DFT results

At the B3LYP-D4/C-PCM with no outer waters level, the WO₃(C₃H₄O₃)²⁻ ion in water solution (distorted trigonal bipyramidal, singlet, ligand bound by 1 alcohol O and 1 carboxyl O; ligand, in any protonation state: L-lactate) shows a zero-point energy of 212.4 kJ mol⁻¹ and a coordination number of W of 5.